Task: estimate the PBEsol result for PbSiGe6 (I-4).
Answer: N(E) within ~0.2 eV of EF 0.033 states/eV per atom

Task: estimate the DD-r2SCANH result for SbAsO4 (I4_1/a, tetragonal).
Answer: computed band gap 3.96 eV

Q: What does PET-OMat-S (machine-learned potential) give for Ru5IrNi3 (P31m, trigonal)?
A: The bulk modulus K is 253 GPa.

Q: What does r²SCAN give for Zr6Ge2Al (P-62m, hexagonal)?
A: The D_calc is 6.418 g/cm³, the average nearest-neighbor distance is 2.830 Å, the lattice parameter a is 7.480 Å, the c is 3.842 Å and the average distance from the Ge site to its 9 nearest neighbors is 2.918 Å.

Task: estimate the SevenNet-0 (machine-learned potential) result for RuPtNiAl3 (P4mm).
Answer: cell volume per atom 13.5 Å³ per atom

Q: What does PBEsol give for TaPt2Cu (Pmmm, orthorhombic)?
A: The N(E) within ~0.2 eV of EF is 0.459 states/eV per atom and the Fermi-surface average of vF is 6.025 10⁵ m/s.

Q: What does r²SCAN give for Y2Pt6B (Fm-3m) (on the lattice of Y2Ni6B)?
A: The average nearest-neighbor distance is 2.173 Å and the mean first-shell distance at the Pt site is 2.008 Å.

Q: What does CAM-B3LYP give for CsRb2PF6 (R3, rhombohedral)?
A: The computed Eg (direct) is 9.182 eV, the shear modulus (VRH average) is 2.44 GPa, the E_VRH is 6.80 GPa, the elastic stiffness constant C11 is 18.27 GPa, the elastic stiffness constant C12 is 13.93 GPa and the elastic stiffness constant C13 is 4.20 GPa.

Task: estimate the r²SCAN result for ScZr2HgN (P4/mmm, tetragonal).
Answer: cell volume per atom 17.8 Å³ per atom

Task: estimate the r²SCAN result for CaPtMnSi2 (I-4m2, tetragonal).
Answer: cell volume per atom 17.2 Å³ per atom

Task: estimate the r²SCAN result for Ba2PbV6O18 (C222, orthorhombic) (remark: doubtful).
Answer: reciprocal of the direction-averaged inverse hole effective mass 3.600 m_e

Task: estimate the PBEsol result for Hf5Te (C2/m, monoclinic).
Answer: ΔHf -0.16 eV/atom